Computed values

crystal & symmetry & theory & theoretical band gap [eV] \\
\hline
rhombohedral Li$_2$O$_6$SbTa & R3 & HSE06@PBE & 5.1 \\